the reaction Mo(CH3NCH2)(N(CH3)2)3* → Mo(N(CH3)2)3* + CH3NCH2* on Si-terminated Mo5Si3(110); harmonic transition-state theory on optB88-vdW//rev-vdW-DF2 (remark: the same calculation in rev-vdW-DF2 missed its lab check on barriers; further bonds break past the saddle); log10(k$_{f}$/s⁻¹) at 200 °C 0.1; log10(k$_{f}$/s⁻¹) at 300 °C 2.3; log10(k$_{f}$/s⁻¹) at 400 °C 3.9; log₁₀(k_−1/s⁻¹), reverse step, per site with θ = 1 for each reacting adsorbate, T = 300 °C -10.2
the reaction CH3OH* + I* → CH3O* + HI* on Mo(110) precovered with 5.3 I per nm², 1.12 nm² cell; harmonic transition-state theory on optB88-vdW//rev-vdW-DF2 (remark: the same calculation in rev-vdW-DF2 missed its lab check on clean surfaces' barriers; the layer rearranges into a higher form than its reference, and a lower one may exist); common logarithm of the rate constant of the forward reaction in s⁻¹ per site, at 200 °C and unit coverages 0.0; common logarithm of the rate constant of the forward reaction in s⁻¹ per site, at 300 °C and unit coverages 2.2; common logarithm of the rate constant of the forward reaction in s⁻¹ per site, at 400 °C and unit coverages 3.7; log₁₀(k_−1/s⁻¹), reverse step, per site with θ = 1 for each reacting adsorbate, T = 300 °C 6.8
dmap (1-dimethylamino-2-propoxide) elimination step Al(dmap)(CH$_{3}$)* → Al(CH$_{3}$)* + dmap* on Al-terminated NiAl(100), dmap: 1-dimethylamino-2-propoxide; harmonic transition-state theory on rev-vdW-DF2 (remark: this method missed its lab check on barriers; the barrier may be far too high, as the path may not begin at the reactant's lowest pose; DFT didn't follow the whole path); log10(k$_{f}$/s⁻¹) at 200 °C 7.5; log10(k$_{f}$/s⁻¹) at 300 °C 8.5; log10(k$_{f}$/s⁻¹) at 400 °C 9.1; log₁₀(k_−1/s⁻¹), reverse step, per site with θ = 1 for each reacting adsorbate, T = 300 °C 3.1
the reaction Ti(CH3NCH2)(N(CH3)2)2(Cp)* → Ti(N(CH3)2)2(Cp)* + CH3NCH2* on Si/Ti-terminated C54-TiSi2(131) (axes a < b < c); harmonic transition-state theory on RPBE//rev-vdW-DF2 (remark: a bond is so stretched that an adsorbate may be little more than its pieces; the barrier may be too low, as DFT didn't follow the whole path; an earlier saddle may be higher); log10(k$_{f}$/s⁻¹) at 200 °C 8.6; log10(k$_{f}$/s⁻¹) at 300 °C 9.2; log10(k$_{f}$/s⁻¹) at 400 °C 9.7
bond-breaking step Al(C$_{2}$H$_{5}$)$_{3}$I* → Al(C$_{2}$H$_{5}$)$_{2}$I* + C$_{2}$H$_{5}$* on the Al/Cu-terminated (101) slab of θ-CuAl$_{2}$; harmonic transition-state theory on optB88-vdW//rev-vdW-DF2 (remark: the same calculation in rev-vdW-DF2 missed its lab check on barriers; the surface itself rearranges; the barrier may be too low, as DFT didn't follow the whole path); log10(k$_{f}$/s⁻¹) at 200 °C 6.1; log10(k$_{f}$/s⁻¹) at 300 °C 7.1; log10(k$_{f}$/s⁻¹) at 400 °C 7.9
reaction Rh(EtCp)(cod)* → Rh(cyclo[CH2CH2CHCHCH2CHCHCH])(EtCp)* + H* on Rh(211) precovered with 11.2 H per nm², 1.78 nm² cell, cod: 1,5-cyclooctadiene; harmonic transition-state theory on r²SCAN+rVV10//rev-vdW-DF2 (remark: the same calculation in rev-vdW-DF2 missed its lab check on clean surfaces' barriers; an adsorbate's ring lies on the surface, and has nearly left its metal; the barrier may be too high, as the path starts above the reactants' lowest state; the slab's lower magnetic state isn't used; may be too fast, as any rise to the separated fragments isn't counted); log10(k$_{f}$/s⁻¹) at 200 °C 4.5; log10(k$_{f}$/s⁻¹) at 300 °C 5.9; log10(k$_{f}$/s⁻¹) at 400 °C 7.0
reaction C2* → 2 C* on Al-terminated D023-ZrAl3(110); harmonic transition-state theory on optB88-vdW//rev-vdW-DF2 (remark: the same calculation in rev-vdW-DF2 missed its lab check on barriers); log10(k$_{f}$/s⁻¹) at 200 °C -3.0; log10(k$_{f}$/s⁻¹) at 300 °C -0.2; log10(k$_{f}$/s⁻¹) at 400 °C 1.7; log₁₀(k_−1/s⁻¹), reverse step, per site with θ = 1 for each reacting adsorbate, T = 300 °C 1.2
elementary step SiH$_{3}$N(CH$_{3}$)$_{2}$* → N(CH$_{3}$)$_{2}$* + SiH$_{3}$* over Mo/Si-terminated MoSi$_{2}$(110) (tetragonal phase); harmonic transition-state theory on optB88-vdW//rev-vdW-DF2 (remark: the same calculation in rev-vdW-DF2 missed its lab check on barriers); log10(k$_{f}$/s⁻¹) at 200 °C 5.0; log10(k$_{f}$/s⁻¹) at 300 °C 6.3; log10(k$_{f}$/s⁻¹) at 400 °C 7.2; log₁₀(k_−1/s⁻¹), reverse step, per site with θ = 1 for each reacting adsorbate, T = 300 °C 6.5; log10 of the reaction probability per gas-surface collision at 300 °C 0.0
surface reaction N$_{2}$O* → N$_{2}$* + O* over Ir(111) at a Me-amd coverage of 2.5 per nm², 1.61 nm² cell, Me-amd: N,N'-dimethylacetamidinate; harmonic transition-state theory on rev-vdW-DF2 (remark: this method missed its lab check on clean surfaces' barriers); log10(k$_{f}$/s⁻¹) at 200 °C 12.8; log10(k$_{f}$/s⁻¹) at 300 °C 12.9; log10(k$_{f}$/s⁻¹) at 400 °C 12.9; log₁₀(k_−1/s⁻¹), reverse step, per site with θ = 1 for each reacting adsorbate, T = 300 °C -3.6; common logarithm of the reaction probability per surface collision from the gas phase at 300 °C, layer blocking not included 0.0
CH$_{2}$N* → CH$_{2}$* + N* on η2-CuAl(001) (Al/Cu-terminated, axis convention b < c < a); harmonic transition-state theory on r²SCAN+rVV10//rev-vdW-DF2 (remark: the same calculation in rev-vdW-DF2 missed its lab check on barriers; a structure isn't fully relaxed); log10(k$_{f}$/s⁻¹) at 200 °C -4.3; log10(k$_{f}$/s⁻¹) at 300 °C -1.2; log10(k$_{f}$/s⁻¹) at 400 °C 1.0
SiH$_{3}$Cl* → SiH$_{3}$* + Cl* step on a NiSi(111) slab with Ni/Si termination and 1.9 Me-amd per nm² already adsorbed, 1.54 nm² cell, Me-amd: N,N'-dimethylacetamidinate; harmonic transition-state theory on optB88-vdW//rev-vdW-DF2 (remark: the same calculation in rev-vdW-DF2 missed its lab check on clean surfaces' barriers; an adsorbed state may be short-lived; the saddle has no imaginary mode on a rigid slab; the layer rearranges into a higher form than its reference, and a lower one may exist; the search may have missed a lower arrangement of the layer; a lower path, on which other bonds change too, may exist; the barrier may be too low, as DFT didn't follow the whole path; getting through the layer probably has a higher barrier); log10(k$_{f}$/s⁻¹) at 200 °C 5.5; log10(k$_{f}$/s⁻¹) at 300 °C 6.5; log10(k$_{f}$/s⁻¹) at 400 °C 7.2
MoCl$_{5}$* → MoCl$_{4}$* + Cl* on Si-terminated Mo$_{3}$Si(110) with 7.4 Cl nm⁻² preadsorbed, in-plane cell area 1.35 nm²; harmonic transition-state theory on RPBE//rev-vdW-DF2 (remark: the layer rearranges into a higher form than its reference, and a lower one may exist; may be too fast, as any rise to the separated fragments isn't counted; the reactant is unbound in this method, so this means little); log10(k$_{f}$/s⁻¹) at 200 °C -18.9; log10(k$_{f}$/s⁻¹) at 300 °C -13.9; log10(k$_{f}$/s⁻¹) at 400 °C -10.4